DFT results

## bare Mo(110) slab, reaction Ru(EtCp)2 → Ru(EtCp)* + EtCp* (Ru(EtCp)2 = bis(ethylcyclopentadienyl)ruthenium) at a full inhibitor layer of ethanol (bound by EtOH → C2H5O* + ½ H2; 5.9 per nm²), less one molecule per cell,, simulation cell cross-section 1.54 nm²
r2SCAN+rVV10 results
remark: not checked against measurements; a product has no bond to the surface, and might desorb; the reference layer relaxed to a lower form
reaction energy to the adsorbed products, relative to the separated reactants: 0.60 eV

## otherwise uncovered germanium (001) surface with 2×1 periodicity, reaction GeH3* → GeH2* + H* (decomposition of an adsorbed fragment; the group's H moves to a surface Ge atom that is bonded to its site, and its Ge atom bonds to a surface Ge atom that is bonded to its site) at neighbouring atoms of two dimers in one row (Ge-GeH3 and Ge-H), periodic surface cell, 2.56 nm²
rev-vdW-DF2//r2SCAN+rVV10 results
remark: not checked against measurements
ΔE_r to the product at the lowest-energy site found: -0.22 eV